Computed values

compound & space group & theory & result \\
\hline
orthorhombic CdCu$_2$SiSe$_4$ & No. 31 & DFT (r2SCAN) & pressure derivative of the band gap 60.4 meV/GPa; theoretical volume deformation potential of the band gap a$_V$ -3.99 eV; theoretical direct band gap deformation potential ∂E$_g$,dir/∂ln V -3.99 eV; K 66.2 GPa \\
monoclinic CuP$_3$O$_8$ & No. 12 & DFT (r2SCAN) & pressure derivative of the band gap -127 meV/GPa; theoretical volume deformation potential of the band gap a$_V$ 2.69 eV; theoretical direct band gap deformation potential ∂E$_g$,dir/∂ln V 2.59 eV; K 21.1 GPa \\
RbMoCl6 & Cm & r2SCAN+U+rVV10 & pressure derivative of the band gap -52.5 meV/GPa; theoretical volume deformation potential of the band gap a$_V$ 0.68 eV; theoretical direct band gap deformation potential ∂E$_g$,dir/∂ln V 0.58 eV; d ln M/d ln V 0.07; K 13.0 GPa \\
hexagonal CuK$_4$CsAs$_2$ & No. 194 & r2SCAN+rVV10 & pressure derivative of the band gap 128 meV/GPa; theoretical volume deformation potential of the band gap a$_V$ -2.39 eV; theoretical direct band gap deformation potential ∂E$_g$,dir/∂ln V -2.81 eV; K 18.6 GPa \\
monoclinic AlAgSi$_2$O$_6$ & No. 15 & DFT (r2SCAN) & pressure derivative of the band gap -36.6 meV/GPa; theoretical volume deformation potential of the band gap a$_V$ 1.45 eV; theoretical direct band gap deformation potential ∂E$_g$,dir/∂ln V 1.64 eV; K 39.6 GPa \\
tetragonal Cr$_2$La$_2$SrO$_7$ & No. 139 & r2SCAN+U & pressure derivative of the band gap -32.3 meV/GPa; theoretical volume deformation potential of the band gap a$_V$ 5.43 eV; theoretical direct band gap deformation potential ∂E$_g$,dir/∂ln V 5.32 eV; d ln M/d ln V 0.25; K 168 GPa \\
alluaudite-like NaCo3(HPO4)2(PO4) & - & r2SCAN+U & pressure derivative of the band gap 10.4 meV/GPa; theoretical volume deformation potential of the band gap a$_V$ -1.17 eV; theoretical direct band gap deformation potential ∂E$_g$,dir/∂ln V -0.98 eV; d ln M/d ln V 0.01; K 113 GPa \\
AsBiSr2Zn & Cmc21 & r2SCAN+rVV10 & pressure derivative of the band gap -21.2 meV/GPa; theoretical volume deformation potential of the band gap a$_V$ 0.78 eV; theoretical direct band gap deformation potential ∂E$_g$,dir/∂ln V -1.39 eV; K 36.9 GPa \\